First-principles data

the RuPS (100) surface (P21/c) (5.3 Å film) was studied in PBEsol, where its surface energy σ equals 1.4 J/m^2.
the WCaBa2O6 (010) surface (C2/m) (8.8 Å film) was studied in PBEsol, where its surface energy σ equals 1.0 J/m^2.